r²SCAN+DMFT at 600 K, paramagnetic predicts that V2CrO7 (C2/c) (double counting: following, bands: r2scan, kelvin: 600) has a DMFT bandgap E_g in the PM phase of 0.0 eV, a long-lived local magnetic moment (DMFT) of 1.96 μ_B and a DMFT instantaneous local magnetic moment of 2.34 μ_B. PBEsol+DMFT at 600 K with a fixed double counting, paramagnetic gives Mn5MoC3 (Cm) (double counting: fixed, bands: pbesol, kelvin: 600) a DMFT bandgap E_g in the PM phase of 0.0 eV, a largest long-lived local moment along one axis in paramagnetic DMFT of 1.93 μ_B and a largest single-axis instantaneous local moment from dynamical mean-field theory of 2.65 μ_B. PBEsol+DMFT at 600 K with a fixed double counting, paramagnetic gives CoRu3 (P-6m2) a DMFT bandgap E_g in the PM phase of 0.0 eV, a DMFT mass enhancement 1/Z of 1.58, a Sommerfeld coefficient γ per formula unit from DMFT of 18.4 mJ/(mol K²), a largest single-axis instantaneous local moment from dynamical mean-field theory of 1.62 μ_B and a largest long-lived local moment along one axis in paramagnetic DMFT of 0.59 μ_B. r²SCAN+DMFT at 600 K with a fixed double counting, paramagnetic gives Fe3Rh4In (P4/mmm) (double counting: fixed, bands: r2scan, kelvin: 600) a DMFT bandgap E_g in the PM phase of 0.0 eV, a largest long-lived local moment along one axis in paramagnetic DMFT of 2.86 μ_B and a largest single-axis instantaneous local moment from dynamical mean-field theory of 3.02 μ_B. PBEsol+DMFT at 600 K with no U on the anions, paramagnetic gives Rh6MgCu7O14 (R-3) (double counting: following, bands: pbesol, kelvin: 600) a DMFT bandgap E_g in the PM phase of 0.0 eV, a DMFT mass enhancement 1/Z of 1.03, a Sommerfeld coefficient γ per formula unit from DMFT of 31.1 mJ/(mol K²), a largest long-lived local moment along one axis in paramagnetic DMFT of 0.00 μ_B and a largest single-axis instantaneous local moment from dynamical mean-field theory of 1.10 μ_B. r²SCAN+DMFT at 600 K, paramagnetic gives TiVN2 (P63/mmc) a DMFT bandgap E_g in the PM phase of 0.0 eV. PBEsol+DMFT at 600 K with a fixed double counting, paramagnetic gives TiCoBiLa2N3 (P4/nmm) (double counting: fixed, bands: pbesol, kelvin: 600) a DMFT bandgap E_g in the PM phase of 0.0 eV, a DMFT mass enhancement 1/Z of 1.48, a Sommerfeld coefficient γ per formula unit from DMFT of 11.9 mJ/(mol K²), a largest long-lived local moment along one axis in paramagnetic DMFT of 0.31 μ_B and a largest single-axis instantaneous local moment from dynamical mean-field theory of 1.44 μ_B. r²SCAN+DMFT at 600 K with a fixed double counting, paramagnetic predicts that HgAu3V10Nb2 (Fmm2) (double counting: fixed, bands: r2scan, kelvin: 600) has a DMFT bandgap E_g in the PM phase of 0.0 eV, a DMFT mass enhancement 1/Z of 1.48, a Sommerfeld coefficient γ per formula unit from DMFT of 111.4 mJ/(mol K²) and a largest single-axis instantaneous local moment from dynamical mean-field theory of 1.98 μ_B. r²SCAN+DMFT at 600 K, paramagnetic gives TiMnN (P4/mmm) (double counting: following, bands: r2scan, kelvin: 600) a DMFT bandgap E_g in the PM phase of 0.0 eV, a largest long-lived local moment along one axis in paramagnetic DMFT of 2.90 μ_B and a largest single-axis instantaneous local moment from dynamical mean-field theory of 3.28 μ_B. r²SCAN+DMFT at 600 K with a fixed double counting, paramagnetic gives Ga2InMnTi4 (P4/mmm) (double counting: fixed, bands: r2scan, kelvin: 600) a DMFT bandgap E_g in the PM phase of 0.0 eV, a DMFT mass enhancement 1/Z of 1.43, a Sommerfeld coefficient γ per formula unit from DMFT of 37.2 mJ/(mol K²), a largest long-lived local moment along one axis in paramagnetic DMFT of 0.66 μ_B and a largest single-axis instantaneous local moment from dynamical mean-field theory of 1.93 μ_B. PBEsol+DMFT at 600 K with U = 5.2 eV and a fixed double counting, paramagnetic gives Cr4NbC3 (R-3m) (u: 5.2, double counting: fixed, bands: pbesol, kelvin: 600) a DMFT bandgap E_g in the PM phase of 0.0 eV, a DMFT mass enhancement 1/Z of 1.80, a Sommerfeld coefficient γ per formula unit from DMFT of 33.2 mJ/(mol K²), a largest long-lived local moment along one axis in paramagnetic DMFT of 0.87 μ_B and a largest single-axis instantaneous local moment from dynamical mean-field theory of 2.17 μ_B. r²SCAN+DMFT at 600 K with a fixed double counting, paramagnetic gives Na2NiN (P-3m1) (double counting: fixed, bands: r2scan, kelvin: 600) a DMFT bandgap E_g in the PM phase of 0.0 eV, a DMFT mass enhancement 1/Z of 1.38, a Sommerfeld coefficient γ per formula unit from DMFT of 3.6 mJ/(mol K²), a largest long-lived local moment along one axis in paramagnetic DMFT of 0.12 μ_B and a largest single-axis instantaneous local moment from dynamical mean-field theory of 1.07 μ_B. r²SCAN+DMFT at 600 K with a fixed double counting, paramagnetic gives Ti2Li2Te3 (P63/mmc) (double counting: fixed, bands: r2scan, kelvin: 600) a DMFT bandgap E_g in the PM phase of 0.0 eV, a largest long-lived local moment along one axis in paramagnetic DMFT of 1.67 μ_B and a largest single-axis instantaneous local moment from dynamical mean-field theory of 2.03 μ_B. PBEsol+DMFT at 600 K with a fixed double counting, paramagnetic gives Nb7Ti2S14 (Cmcm) (double counting: fixed, bands: pbesol, kelvin: 600) a DMFT bandgap E_g in the PM phase of 0.0 eV, a DMFT mass enhancement 1/Z of 2.35, a Sommerfeld coefficient γ per formula unit from DMFT of 91.6 mJ/(mol K²), a largest long-lived local moment along one axis in paramagnetic DMFT of 0.79 μ_B and a largest single-axis instantaneous local moment from dynamical mean-field theory of 1.67 μ_B. PBEsol+DMFT at 600 K with a fixed double counting, paramagnetic gives Al9Fe2 (P21/c) a DMFT bandgap E_g in the PM phase of 0.0 eV, a DMFT mass enhancement 1/Z of 1.17, a Sommerfeld coefficient γ per formula unit from DMFT of 17.1 mJ/(mol K²), a largest single-axis instantaneous local moment from dynamical mean-field theory of 1.61 μ_B and a largest long-lived local moment along one axis in paramagnetic DMFT of 0.19 μ_B. r²SCAN+DMFT at 600 K with a fixed double counting, paramagnetic gives Fe6Hf3H8 (I41/a) (double counting: fixed, bands: r2scan, kelvin: 600) a DMFT bandgap E_g in the PM phase of 0.0 eV, a largest long-lived local moment along one axis in paramagnetic DMFT of 1.28 μ_B and a largest single-axis instantaneous local moment from dynamical mean-field theory of 2.15 μ_B. PBEsol+DMFT at 600 K with a fixed double counting, paramagnetic predicts that Ti3NiN4 (P21/m) (double counting: fixed, bands: pbesol, kelvin: 600) has a DMFT bandgap E_g in the PM phase of 0.0 eV, a DMFT mass enhancement 1/Z of 2.53, a Sommerfeld coefficient γ per formula unit from DMFT of 42.1 mJ/(mol K²), a largest long-lived local moment along one axis in paramagnetic DMFT of 0.57 μ_B and a largest single-axis instantaneous local moment from dynamical mean-field theory of 1.41 μ_B. r²SCAN+DMFT at 600 K with a fixed double counting, paramagnetic predicts that In2IrCo3Ti2 (P4/nmm) (double counting: fixed, bands: r2scan, kelvin: 600) has a DMFT bandgap E_g in the PM phase of 0.0 eV, a largest long-lived local moment along one axis in paramagnetic DMFT of 0.51 μ_B and a largest single-axis instantaneous local moment from dynamical mean-field theory of 1.56 μ_B. PBEsol+DMFT at 600 K, paramagnetic predicts that MoIr4Cr3O20 (P1) (double counting: following, bands: pbesol, kelvin: 600) has a DMFT bandgap E_g in the PM phase of 0.0 eV, a long-lived local magnetic moment (DMFT) of 1.90 μ_B and a DMFT instantaneous local magnetic moment of 2.45 μ_B. PBEsol+DMFT at 600 K with a fixed double counting, paramagnetic predicts that SnCo3Fe2 (P-3m1) (double counting: fixed, bands: pbesol, kelvin: 600) has a DMFT bandgap E_g in the PM phase of 0.0 eV, a largest long-lived local moment along one axis in paramagnetic DMFT of 2.60 μ_B and a largest single-axis instantaneous local moment from dynamical mean-field theory of 2.80 μ_B. r²SCAN+DMFT at 600 K with a fixed double counting, paramagnetic gives Ti2C3N6 (P6322) (double counting: fixed, bands: r2scan, kelvin: 600) a DMFT bandgap E_g in the PM phase of 0.0 eV. PBEsol+DMFT at 600 K with a fixed double counting, paramagnetic gives Fe2NiSe3 (R-3c) a DMFT bandgap E_g in the PM phase of 0.0 eV, a DMFT instantaneous local magnetic moment of 2.94 μ_B and a long-lived local magnetic moment (DMFT) of 2.70 μ_B. PBEsol+DMFT at 600 K with a fixed double counting, paramagnetic predicts that Al2CuCo3Ti2 (Pn-3m) (double counting: fixed, bands: pbesol, kelvin: 600) has a DMFT bandgap E_g in the PM phase of 0.0 eV, a DMFT mass enhancement 1/Z of 1.69, a Sommerfeld coefficient γ per formula unit from DMFT of 30.2 mJ/(mol K²), a largest long-lived local moment along one axis in paramagnetic DMFT of 0.39 μ_B and a largest single-axis instantaneous local moment from dynamical mean-field theory of 1.60 μ_B. r²SCAN+DMFT at 600 K with a fixed double counting, paramagnetic gives orthorhombic cobalt monophosphide (double counting: fixed, bands: r2scan, kelvin: 600) a DMFT bandgap E_g in the PM phase of 0.0 eV, a DMFT mass enhancement 1/Z of 1.30, a Sommerfeld coefficient γ per formula unit from DMFT of 2.8 mJ/(mol K²), a largest long-lived local moment along one axis in paramagnetic DMFT of 0.10 μ_B and a largest single-axis instantaneous local moment from dynamical mean-field theory of 1.32 μ_B. PBEsol+DMFT at 600 K, paramagnetic gives Mn2LiN3 (R-3m) (double counting: following, bands: pbesol, kelvin: 600) a DMFT bandgap E_g in the PM phase of 0.0 eV, a DMFT mass enhancement 1/Z of 2.80, a Sommerfeld coefficient γ per formula unit from DMFT of 49.1 mJ/(mol K²), a largest long-lived local moment along one axis in paramagnetic DMFT of 1.30 μ_B and a largest single-axis instantaneous local moment from dynamical mean-field theory of 2.33 μ_B. r²SCAN+DMFT at 600 K with a fixed double counting, paramagnetic gives AuPd6Fe (P4/mmm) (double counting: fixed, bands: r2scan, kelvin: 600) a DMFT bandgap E_g in the PM phase of 0.0 eV, a largest long-lived local moment along one axis in paramagnetic DMFT of 3.12 μ_B and a largest single-axis instantaneous local moment from dynamical mean-field theory of 3.23 μ_B. PBEsol+DMFT at 600 K with a fixed double counting, paramagnetic gives L21 AlZrCo2 (double counting: fixed, bands: pbesol, kelvin: 600) a DMFT bandgap E_g in the PM phase of 0.0 eV, a DMFT mass enhancement 1/Z of 1.82, a Sommerfeld coefficient γ per formula unit from DMFT of 24.8 mJ/(mol K²), a largest long-lived local moment along one axis in paramagnetic DMFT of 0.42 μ_B and a largest single-axis instantaneous local moment from dynamical mean-field theory of 1.45 μ_B. PBEsol+DMFT at 600 K with a fixed double counting, paramagnetic gives BiPd2Sr (Pmmn) a DMFT bandgap E_g in the PM phase of 0.0 eV, a DMFT mass enhancement 1/Z of 1.01, a Sommerfeld coefficient γ per formula unit from DMFT of 4.7 mJ/(mol K²), a largest single-axis instantaneous local moment from dynamical mean-field theory of 0.52 μ_B and a largest long-lived local moment along one axis in paramagnetic DMFT of 0.01 μ_B. r²SCAN+DMFT at 600 K with a fixed double counting, paramagnetic gives CoRhBi (I-4m2) (double counting: fixed, bands: r2scan, kelvin: 600) a DMFT bandgap E_g in the PM phase of 0.0 eV, a largest long-lived local moment along one axis in paramagnetic DMFT of 1.17 μ_B and a largest single-axis instantaneous local moment from dynamical mean-field theory of 1.68 μ_B. r²SCAN+DMFT at 600 K with a fixed double counting, paramagnetic predicts that AlGaInMnTi4 (Pmmm) (double counting: fixed, bands: r2scan, kelvin: 600) has a DMFT bandgap E_g in the PM phase of 0.0 eV, a largest long-lived local moment along one axis in paramagnetic DMFT of 0.93 μ_B and a largest single-axis instantaneous local moment from dynamical mean-field theory of 2.09 μ_B. PBEsol+DMFT at 600 K with a fixed double counting, paramagnetic gives CoTi4C4 (P4/nmm) (double counting: fixed, bands: pbesol, kelvin: 600) a DMFT bandgap E_g in the PM phase of 0.0 eV, a DMFT mass enhancement 1/Z of 2.93, a Sommerfeld coefficient γ per formula unit from DMFT of 49.0 mJ/(mol K²), a largest long-lived local moment along one axis in paramagnetic DMFT of 0.88 μ_B and a largest single-axis instantaneous local moment from dynamical mean-field theory of 1.60 μ_B. r²SCAN+DMFT at 600 K with a fixed double counting, paramagnetic gives La2Fe3Ga9 (Cmcm) (double counting: fixed, bands: r2scan, kelvin: 600) a DMFT bandgap E_g in the PM phase of 0.0 eV, a largest long-lived local moment along one axis in paramagnetic DMFT of 1.30 μ_B and a largest single-axis instantaneous local moment from dynamical mean-field theory of 2.09 μ_B.